Calculated properties

GGA-PBEsol run on Sn at the [1-210](10-13) STGB in hcp Ru (tilt axis [1-210], boundary plane (10-13)), one solute atom per 0.67 nm² (remark: the same calculation in r2SCAN missed its lab check) finished: segregation energy at the most stable site, relative to a substitutional site in bulk Ru (negative = favorable segregation) = -0.85 eV
r²SCAN run on Mn at the coincidence interface of Ru(0001) with O-terminated α-quartz SiO2(0001), one solute atom per 0.82 nm², matched at 13:4 surface cells, rotated by 13.9°, SiO2 strained by -0.9% and -0.9% (remark: not checked against measurements; an idealized interface, with no sites tried inside the SiO2) finished: segregation energy at the most stable site, relative to a substitutional site in bulk Ru (negative = favorable segregation) = -1.80 eV
r²SCAN run on platinum at the coincidence-lattice interface of ruthenium (0001) with the titanium-terminated (111) face of TiN, substituting on the most compressed Ru site, one solute atom per 1.01 nm², matched at 16:13 surface cells, rotated by 13.9°, TiN strained by 0.3% and 0.3% (remark: not checked against measurements; an idealized interface, with no sites tried inside the TiN) finished: solute segregation energy, referenced to a substitutional site in bulk Ru (negative values favour segregation) = -0.02 eV